Computed values

Formula	Symmetry	Theory	Density ρ [g/cc]	Decomposition energy ΔEd (compound minus competing phases) [meV atom⁻¹]
NiSb2O4	P42/mbc	r²SCAN+U	5.75	-28